Calculated properties

We ran ωB97X-D3(BJ) on the gas-phase ligand exchange Ru(CH2CHCH2)2(cod) + AlCl3 → Ru(CH2CHCH2)(cod)Cl + Al(CH2CHCH2)Cl2 (cod: 1,5-cyclooctadiene) and found that its length of the reacting Ru–C bond in the first reactant is 2.17 Å, its first-reactant Mayer bond order for the Ru–C bond that undergoes reaction is 1.85, its Hirshfeld partial charge on the Ru atom of the first reactant is 0.40 e, its R_Al–Cl (reacting bond in reactant 2) is 2.07 Å, its Al-Cl Mayer BO (reacting bond, reactant 2) is 1.27 and its q_Hirshfeld(Al) in reactant 2 is 0.54 e. We ran ωB97X-D3(BJ) on the transition state of the gas-phase reaction Ru(EtCp)(dmpd) + Si(NH2)4 → Ru(EtCp)(NH2) + Si(NH2)3(CH(C(CH2)(CH3))2) (singlet path, step 2 of 2; second reactant: a molecular model of an amino group; surface modeled: silicon nitride; dmpd: 2,4-dimethylpentadienyl) (remark: another of the model's groups binds in the highest saddle, which may lie too low) and found that its distance between the Ru and C atoms whose bond is broken in the reaction is 2.55 Å, its Mayer bond order for the ruthenium–carbon bond that undergoes cleavage in the reaction is 0.24, its distance between the Si and N atoms whose bond is broken in the reaction is 1.88 Å, its Mayer bond order for the silicon–nitrogen bond that undergoes cleavage in the reaction is 0.85, its distance between the Ru and N atoms that become bonded in the reaction is 2.13 Å and its ruthenium-nitrogen bond order from Mayer analysis for the bond that the reaction forms is 0.49. When the gas-phase ligand exchange Ru(C2H5)Cp(CO)2 + BCl3 → RuCpCl(CO)2 + BCl2CH2CH3 is calculated with ωB97X-D3(BJ), the length of the reacting Ru–C bond in the first reactant is 2.13 Å, the first-reactant Mayer bond order for the Ru–C bond that undergoes reaction is 0.91, the Hirshfeld partial charge on the Ru atom of the first reactant is 0.33 e, the R_B–Cl (reacting bond in reactant 2) is 1.74 Å, the B-Cl Mayer BO (reacting bond, reactant 2) is 1.33 and the q_Hirshfeld(B) in reactant 2 is 0.16 e.